Simulation summary

[DFT-HSE06] BiZn2Ba4AsSb2 [Pm, #6]: theoretical bandgap = 0.70 eV